monoclinic Mg<sub>2</sub>PtCuIn<sub>2</sub> (C2) by DFT (PBE) -> crystal density 7.64 g/cm^3, cohesive energy 3.13 eV per atom, electronic density of states at the Fermi level N(E<sub>F</sub>) 0.39 per eV per atom
tetragonal Ta<sub>4</sub>WReB<sub>4</sub> (P4/m) by DFT (PBE) -> crystal density 15.51 g/cm^3, cohesive energy 8.06 eV per atom, electronic density of states at the Fermi level N(E<sub>F</sub>) 0.36 per eV per atom
SrYAuTe3 (Cmcm) by r2SCAN+rVV10 -> crystal density 6.95 g/cm^3, formation energy with respect to competing phases 12 meV per atom, cohesive energy 4.32 eV per atom
B6 Cu1 S2 (#12) by DFT (PBE) -> crystal density 3.28 g/cm^3, formation energy with respect to competing phases 45 meV per atom, cohesive energy 5.35 eV per atom